Calculated properties

Ca5Al2Sn (space group I4/mcm) was studied in r2SCAN meta-GGA, where its plasma energy ħω_p equals 1.28 eV, its RMS Fermi velocity equals 2.35 ×10⁵ m/s, its resistivity–mean free path product (ρλ) equals 80.0 ×10⁻¹⁶ Ω m², its min. plasma freq. equals 1.20 eV, its maximum Drude plasma frequency equals 1.32 eV and its ρ0λ along the best axis equals 76.1 ×10⁻¹⁶ Ω m².
Within r2SCAN+U, Sr₂CoB₂O₆ (space group No. 12) (at 300 K) is found to have a frequency at which the normalised accumulated lattice thermal conductivity for 100 nm crystallites reaches 50% of 80 1/cm and a frequency at which the normalised accumulated lattice thermal conductivity for 100 nm crystallites reaches 90% of 245 1/cm.
Within r2SCAN+rVV10, AgBa₄SbI₂ (space group No. 10) is found to have a formation enthalpy of -1.25 eV atom⁻¹.
AlNiLi₂O₄ (space group No. 10) was studied in r2SCAN+U, where its electron effective mass me* along the b direction equals 3.3 m_0, its electron effective mass at 7° from [101] equals 3.8 m_0 and its electron effective mass at 8° from [10−1] equals 18 m_0.
Within r2SCAN meta-GGA, the 189Os Mössbauer spectrum of K3NaOs2O8 (space group P-3m1) is found to have a quadrupolar coupling constant at the Os nucleus of -3.36 mm/s, a principal component of the electric field gradient at the osmium site of -4.72 ×10²¹ V/m² and a (Vxx − Vyy)/Vzz at the Os site of 0.01.
F incorporated on the Te sublattice in BeCu₂SiTe₄ (space group No. 121) was studied in HSE06 hybrid DFT, where its (−/+) transition level above the valence band equals 0.24 eV and its (−/+) transition level below the conduction band equals 0.57 eV.
Within HSE06 with spin–orbit coupling, an Al₀.₂₅In₀.₇₅P/GaSb₀.₂₅P₀.₇₅ heterostructure, pseudomorphic on GaAs(001) (remark: the electron barrier from the first layer into the second and hole barrier from the first layer into the second missed their lab checks) is found to have a barrier height for electrons going from the first layer to the second layer of 0.106 eV.
Ir₂NbHf (space group No. 123) was studied in r2SCAN meta-GGA, where its principal component of the electric field gradient at the hafnium site equals -6.38 ×10²¹ V/m², its Hf quadrupolar coupling constant CQ (absolute value) equals 520 MHz and its highest pure quadrupole resonance frequency of hafnium equals 111 MHz.
BaAl2Si2 (space group Pnma) was studied in HSE06 with spin–orbit coupling, where its Seebeck coefficient at zero doping and T = 300 K equals 7 μV/K.
TiFeSr₂O₆ (space group No. 123) was studied in r2SCAN+U, where its principal component of the electric field gradient at the titanium site equals 2.64 ×10²¹ V/m², its Ti quadrupolar coupling constant CQ (absolute value) equals 15.8 MHz and its highest pure quadrupole resonance frequency of titanium equals 3.38 MHz.
Hg₂Th (space group No. 194) was studied in r2SCAN meta-GGA, where its Hg quadrupolar coupling constant CQ (absolute value) equals 100 MHz and its highest pure quadrupole resonance frequency of mercury equals 50.2 MHz.
Within r2SCAN meta-GGA, PtRhBa₄ (space group No. 14) is found to have a cohesive energy of 3.66 eV atom⁻¹, a D(EF) of 0.59 per eV per atom, an unrenormalised electronic heat capacity coefficient of 8.40 mJ/(mol K²) and a calculated density of 5.55 g/cm^3.
the LaZn–β-Ga₂O₃ (001) interface was studied in r2SCAN with HSE06 band edges (remark: this method failed its lab check), where its electron Schottky barrier equals -0.24 eV.
Within r2SCAN with HSE06 band edges, K on the Zr site in K₂ZrB₂O₆ (space group No. 166) (in the growth that favours it most) (remark: further charges may be stable) is found to have a formation energy ΔEf with the Fermi level at the center of the bandgap of 1.30 eV.
A native S interstitial in alpha-SnS was studied in HSE06 hybrid DFT (remark: further charges may be stable), where its (2−/0) transition level above the valence band equals 1.07 eV and its (2−/0) transition level below the conduction band equals 0.11 eV.
Within r2SCAN meta-GGA, Hg₂KCs₃F₉ (space group No. 164) is found to have a magnon bandwidth of 1150 meV.
AuRb₂As (space group No. 63) was studied in r2SCAN+rVV10, where its Au quadrupolar coupling constant CQ (absolute value) equals 687 MHz and its highest pure quadrupole resonance frequency of gold equals 344 MHz.
Within r2SCAN meta-GGA, RbBe2F5 (space group C2) (at 300 K) is found to have a lattice thermal conductivity (kL) of 1.9 W/(m K), an isotopically pure lattice thermal conductivity of 1.9 W/(m K), a lattice thermal conductivity of a polycrystal with 100 nm grains of 1.8 W/(m K), a phononic thermal diffusivity of 0.86 mm²/s and a mode-heat-capacity-weighted average anharmonic linewidth as a percentage of frequency of 5.3.
Within r2SCAN+rVV10, monolayer TiNBr stacked on monolayer Bi₂Te₂Se (remark: unreliable, as it has next to no gap) is found to have an interface dipole Δ of -0.011 eV.
Within r2SCAN meta-GGA, the 197Au Mössbauer effect in InAu₂Zr₂ (space group No. 127) is found to have a quadrupolar splitting for Au of -1.06 mm/s, a principal component of the electric field gradient at the gold site of -9.56 ×10²¹ V/m² and a (Vxx − Vyy)/Vzz at the Au site of 0.51.
The 197Au Mössbauer spectrum of La6Ir2AuTe3 (space group C2/m) was studied in r2SCAN+rVV10, where its quadrupolar splitting for Au equals 0.69 mm/s, its principal component of the electric field gradient at the gold site equals 6.18 ×10²¹ V/m² and its (Vxx − Vyy)/Vzz at the Au site equals 0.55.
P-type transport in B₂S₃ (space group No. 14) was studied in r2SCAN with spin–orbit coupling, where its Seebeck coefficient α for a doping density of 1e+18/cm³ at 300 K equals 567 μV/K, its Seebeck coefficient α for a doping density of 1e+19/cm³ at 300 K equals 369 μV/K, its Seebeck coefficient α for a doping density of 1e+20/cm³ at 300 K equals 174 μV/K and its Seebeck coefficient α for a doping density of 1e+21/cm³ at 300 K equals 47 μV/K.
Within HSE06 hybrid DFT, NaBr₂Cl₆ (space group No. 15) is found to have a largest unsigned sphere-projected magnetic moment among bromine sites of 0.17 μ_B and a largest unsigned sphere-projected magnetic moment among chlorine sites of 0.13 μ_B.
Within r2SCAN with spin–orbit coupling, CuIrNi₂ (space group No. 65) is found to have a m_orb(Ir) for M ∥ b of 0.058 μ_B and an Ir orbital moment for magnetization along the a axis of 0.041 μ_B.
Within r2SCAN meta-GGA, the 189Os Mössbauer effect in Os₂O₅ (space group No. 15) is found to have a quadrupolar coupling constant at the Os nucleus of 4.83 mm/s, a principal component of the electric field gradient at the osmium site of 6.79 ×10²¹ V/m² and a (Vxx − Vyy)/Vzz at the Os site of 0.37.
Within HSE06 with spin–orbit coupling, PbO2 (space group C2/m) is found to have a σ/τ at zero doping and T = 600 K of 0.0079 ×10¹⁸ per Ω m s and a σ/τ at zero doping and T = 900 K of 0.17 ×10¹⁸ per Ω m s.
Zn₉Ir₂Ca (space group No. 141) was studied in r2SCAN meta-GGA, where its principal component of the electric field gradient at the iridium site equals 13.8 ×10²¹ V/m² and its (Vxx − Vyy)/Vzz at the Ir site equals 0.79.
Within r2SCAN with spin–orbit coupling, VCrTe₄ (space group No. 12) is found to have a magnetic anisotropy energy density of 0.13 MJ/m³ and a magnetic anisotropy energy (MAE) of 0.061 meV per magnetic atom.
Mo₂Cs₃I₉ (space group No. 194) was studied in r2SCAN with spin–orbit coupling, where its magnetic anisotropy energy density equals 0.0063 MJ/m³ and its magnetic anisotropy energy (MAE) equals 0.012 meV per magnetic atom.
The 193Ir Mössbauer effect in Zn₄Pd₂Ir (space group No. 139) was studied in r2SCAN meta-GGA, where its quadrupolar splitting for Ir equals 1.89 mm/s, its principal component of the electric field gradient at the iridium site equals 12.2 ×10²¹ V/m² and its (Vxx − Vyy)/Vzz at the Ir site equals 0.00.
F incorporated on the O sublattice in ordered Hg₀.₅Cd₀.₅O (space group No. 166) (in equilibrium with the phases into which the crystal would decompose) was studied in r2SCAN with HSE06 band edges (remark: further charges may be stable), where its formation energy ΔEf with the Fermi level at the center of the bandgap equals 0.46 eV.
Within r2SCAN meta-GGA, OsTl₃Na₂O₆ (space group No. 12) is found to have a principal component of the electric field gradient at the osmium site of 10.7 ×10²¹ V/m² and a (Vxx − Vyy)/Vzz at the Os site of 0.92.